DFT results

[r2SCAN meta-GGA] Si at the Σ3(111)[1-10] coherent twin boundary in fcc Rh, substitutional at Rh site, 3.2 solute atoms/nm²: shortest Si-Rh distance = 2.63 Å, Bader charge of the Si solute = 0.65 e, expansion normal to the boundary, relative to the clean one = -0.03 Å